* bare TiN(100), reaction HBpin → B(pin)* + H* (HBpin = pinacolborane), 1.16 nm² cell: r2SCAN+rVV10 B-H distance at the transition state (a bond that the reaction breaks) 3.59 Å, lower bound on the transition state's imaginary frequency 414 cm-1